First-principles data

r²SCAN gives Cs4NaNp3O12 (Immm, orthorhombic) a net magnetic moment of 0.0 μB per atom. r²SCAN predicts that MoRu5Sc4 (P4/mmm, tetragonal) has a reflectance (450 nm) of 51 %, a reflectance (550 nm) of 50 %, a reflectance (633 nm) of 55 % and a reflectance (650 nm) of 55 %. HSE predicts that Ag2S2Se2SiSr (C2, monoclinic) has a theoretical band gap of 1.4 eV. r²SCAN predicts that MnIrPdAl (I-4m2) has a mean Bader basin volume (Mn) of 9.9 Å³, a mean Bader basin volume (Ir) of 23.0 Å³, a mean Bader basin volume (Pd) of 17.7 Å³ and a mean Bader basin volume (Al) of 5.6 Å³. r²SCAN+U shifted to the HSE06 gap gives Cl2F4FeNa2 (C2/m, monoclinic) a theoretical onset above band gap of 0.01 eV, an onset of direct absorption at 10 per μm of 3.88 eV, a direct absorption at 589 nm of 0.00 per μm and an efficiency of an ideal solar cell 0.5 μm thick by direct absorption of 7.9 %. r²SCAN gives DyO6RhSr3 (R-3c, rhombohedral) a mean electron effective mass of 5.10 electron masses. r²SCAN predicts that Ba2CaGa2 (R-3m, rhombohedral) has a wavelength (dip in reflectance) of 630 nm and a reflectance (dip in reflectance) of 44 %. HSE gives Mn3Na2PuS6 (C2/m, monoclinic) a theoretical band gap of 1.1 eV. r²SCAN predicts that AlAu6Sr (P4/mmm, tetragonal) has a mean interband ε2 from 800 to 2500 nm of 45. r²SCAN gives GeSiZr2 (P21/m, monoclinic) a unscreened plasma energy of free electrons of 3.39 eV, a least unscreened plasma energy over polarisations of 3.16 eV, a lowest plasmon of 17.83 eV, a sunlight absorbed by an opaque piece of 46 %, a daylight through a 10 nm film of 26 % and a width of hyperbolic range of 0.00 eV. r²SCAN predicts that MgPd2Sc2 (P4/mbm, tetragonal) has a states at the Fermi level of 0.80 per eV per atom. r²SCAN gives La4MgPt (F-43m, cubic) a shear modulus of 18.3 GPa, a Young's modulus of 48.2 GPa, a Poisson ratio of 0.32, a density of 6.70 g/cm³, a hydrostatic bulk modulus of 44.4 GPa and a universal anisotropy index of 0.04. r²SCAN predicts that CGa2Mn2Y2 (C2/m, monoclinic) has a shear modulus of 61.7 GPa, a Young's modulus of 149 GPa, a Poisson ratio of 0.21, a density of 5.91 g/cm³, a hydrostatic bulk modulus of 84.6 GPa and a universal anisotropy index of 0.68. r²SCAN gives TlSb4F13 (I-4) a bulk over shear modulus of 2.38, a longitudinal sound speed of 2.57 km/s, a transverse sound speed of 1.34 km/s, a mean sound speed of 1.49 km/s, a Debye temperature of 174 K and a minimum lattice thermal conductivity of 0.45 W/(m K). r²SCAN+rVV10 predicts that Ca4ScTe5 (I4/mmm, tetragonal) has a resistivity times mean free path along worst axis of 292 ×10⁻¹⁶ Ω m². r²SCAN + spin-orbit coupling predicts that Co2Ge2Ni (Pmma, orthorhombic) has an orbital moments (spins along b, Ni) of 0.003 μB and an orbital moments (spins along a, Ni) of 0.000 μB.